Computed values

PBEsol gives Ru substituting for Nb in VNbAs2Cl2 (P2/m) (1 in 4) a lattice constant a of 5.967 Å, a b-axis lattice constant of 3.135 Å, a c of 6.029 Å, an average distance from the impurity site to the 6 nearest atoms of 2.452 Å and a change in average atomic volume of -2.971 %.

PBEsol predicts that ordered SrSe₀.₅S₀.₅ (P4/mmm, #123) (remark: doubtful: it includes the strain energy of another functional's geometry) has an E_mix (ref. SrSe and SrS, both Fm-3m) of 14.27 meV per atom.

PBE predicts that ordered Sc₀.₈Al₀.₂N(100) (C2/m, #12) (4.5 Å slab) has a ⟨d_NN⟩ of 1.970 Å, a vertical distance between the film's topmost and bottommost nuclei of 3.009 Å and a shortest interatomic distance of 1.896 Å.

PBE predicts that HfTiSi2 (Pmc21) has a volume of 16 Å³ per atom.